Calculated properties

atomic Cl adsorbed on chlorinated monoclinic HfO2(-111), with 2.3 terminal Cl and 6.9 bridging Cl per nm², areal density of adsorbates: 0.76 nm⁻²; r2SCAN+rVV10; minimum Cl–Cl bond length, adsorbate to surface: 2.63 Å